DFT results

| Crystal | Space group | System | Functional | Remark | ΔE_sub [eV] |
|---|---|---|---|---|---|
| SnSb2Te4 | R-3m | cadmium at the tin position (Cd_Sn), 1 in 4 | rVV10 | - | 0.09 |
| HgCd4SeTe4 | P1 | zinc at the cadmium position (Zn_Cd) (site 4 of 4), 1 in 12 | PBEsol | - | -0.03 |
| Cs3ReO4 | I-42m | Ba substituting for Cs (site 1 of 2), 1 in 12 | HSE06 | doubtful: it includes the strain energy of another functional's geometry | 0.17 |
| D03 Fe3Ga | Fm-3m | Ge substituting for Ga, 1 in 8 | TM | doubtful: it includes the strain energy of another functional's geometry | -0.24 |
| AlAgSe2O8 | C2/m | indium at the aluminum position (In_Al), 1 in 4 | LDA | doubtful: it includes the strain energy of another functional's geometry | 4.41 |
| Cu3Au-type Cu3Pt | - | zirconium at the copper position (Zr_Cu), 1 in 24 | PBEsol | - | -1.69 |
| V5Se4 | I4/m | cadmium at the vanadium position (Cd_V) (7-fold site), 1 in 15 | PET-MAD-S 1.6 (machine-learned potential) | - | 2.02 |
| SnTiBa2O6 | Pmm2 | arsenic at the oxygen position (As_O) (site 1 of 5), 1 in 24 | PBEsol | - | 7.92 |
| ZnAu3 | P-6m2 | cadmium at the zinc position (Cd_Zn), 1 in 9 | PBEsol | - | 0.33 |
| Cd2HgSeTe2 | C2 | As substituting for Te, 1 in 8 | HSE06 | doubtful: it includes the strain energy of another functional's geometry | 1.52 |
| CdZnSi2P4 | I-4 | Au substituting for Cd, 1 in 5 | HSE06 | - | 1.14 |
| wurtzite zinc monosulfide | P63mc | molybdenum at the zinc position (Mo_Zn), 1 in 18 | r2SCAN | - | 3.70 |